With HISS, we obtain for an N dangling bond (backed by two Si and one Ga) with added F near the interface of Si3N4 on the polar faces of GaN (1.1 Å into the amorphous Si3N4 from interface 1, the Ga face, (0001), of GaN against Si3N4) (remark: one site in one model; shallow levels aren't counted; a lower structure may be missing; the passivant doesn't stay bonded at the defect; the defect moves or rebonds away from this site; a nearby site is lower; a lower state of another sort isn't counted; the carrier is trapped on other atoms nearby) a stable charge with the Fermi level at the VBM of GaN of 1 e and a stable charge with the Fermi level at the CBM of GaN of -2 e.